Computed values

DFT (r2SCAN) gives an Ag interstitial in ordered PbZr0.5Ti0.5O3 in #160 (remark: this charge state isn't settled) a closest silver–oxygen distance, charge state +6 of 1.99 Å, a closest silver–oxygen distance, charge state +5 of 1.99 Å, a closest silver–oxygen distance, charge state +3 of 2.00 Å, a closest silver–oxygen distance, charge state +2 of 2.15 Å, a closest silver–oxygen distance, charge state +1 of 2.26 Å and a closest silver–oxygen distance, charge state -1 of 2.33 Å.
hybrid DFT (HSE06) gives Li-site Ag in ferroelectric LiTaO3 a closest silver–oxygen distance, charge state +1 of 2.11 Å, an off-centre displacement of the Ag atom at charge +1 of 0.03 Å, a closest silver–oxygen distance, charge state 0 of 2.19 Å and an off-centre displacement of the Ag atom at charge 0 of 0.47 Å.
DD-RSH-CAM gives Zr-site Ag in zircon-type ZrSiO4 (remark: this charge state isn't settled) a closest silver–oxygen distance, charge state -3 of 2.31 Å and an off-centre displacement of the Ag atom at charge -3 of 0.00 Å.
DD-RSH-CAM predicts that Mg-site Ag in ordered Mg0.5Zn0.5O in #26 (ordered alloy) has a closest silver–oxygen distance, charge state -1 of 2.29 Å and an off-centre displacement of the Ag atom at charge -1 of 0.14 Å.